First-principles data

With vdW-DF2, we obtain for SiH2Cl2 adsorbed on bare TiC(100) (coverage 0.82 per nm², intact) (remark: at best metastable, as a reacted form is lower in r2SCAN+rVV10) a shortest bond from adsorbate Cl to surface Ti of 2.54 Å.